r²SCAN gives hexagonal Li2Ta2N3 [P63/mmc, No. 194] a density of 10.33 g cm⁻³, an energy above the convex hull of competing phases of 102 meV per atom, an E_coh of 5.87 eV/atom and an electronic DOS g(E_F) of 0.32 per eV per atom.